Within r2SCAN, Sn replacing Ti (Sn_{Ti}) in Rh1 Ti2 [I4/mmm] (1-in-18 replacement) is found to have a density of states within about 0.4 eV of the Fermi energy of 0.619 states/eV per atom.